{"formula": "intermetallic BaAg9", "sg": "C2/m", "xc": "PBEsol", "formation energy [eV atom⁻¹]": 0.0}
{"formula": "intermetallic Mg3HfNi8Ga4", "sg": "Pmmm", "xc": "r2SCAN", "formation energy [eV atom⁻¹]": -0.4}
{"formula": "WFe2Zn", "sg": "Fm-3m", "case": "no spin", "xc": "r2SCAN", "formation energy [eV atom⁻¹]": 0.2}
{"formula": "tantalum sulfide (TaS3)", "sg": "P-1", "xc": "vdW-DF3-opt2", "formation energy [eV atom⁻¹]": -0.8}
{"formula": "Mo3NaSe5Tc3Te3", "sg": "R3", "xc": "r²SCAN+rVV10", "formation energy [eV atom⁻¹]": -0.6}
{"formula": "rubidium copper cadmium telluride (RbCuCdTe2)", "sg": "Pnma", "xc": "HSE06+D3", "formation energy [eV atom⁻¹]": -0.6}
{"formula": "chromium vanadium oxide (Cr3VO6)", "sg": "R3", "xc": "r²SCAN+U+rVV10", "formation energy [eV atom⁻¹]": -2.4}
{"formula": "beryllium titanium nitride (BeTiN2)", "sg": "Pna21", "xc": "r2SCAN", "formation energy [eV atom⁻¹]": -1.4}
{"formula": "manganese titanium oxide (Mn7Ti2O18)", "sg": "C2/m", "xc": "r²SCAN+U", "formation energy [eV atom⁻¹]": -2.1}
{"formula": "intermetallic ErGa", "sg": "Cmcm", "xc": "r²SCAN+rVV10", "formation energy [eV atom⁻¹]": -0.8}
{"formula": "Ti4ZnSi2B4", "sg": "Cmmm", "xc": "r2SCAN", "formation energy [eV atom⁻¹]": -0.7}
{"formula": "lithium yttrium zinc phosphide (Li4YZnP3)", "sg": "R3m", "xc": "r²SCAN+rVV10", "formation energy [eV atom⁻¹]": -1.0}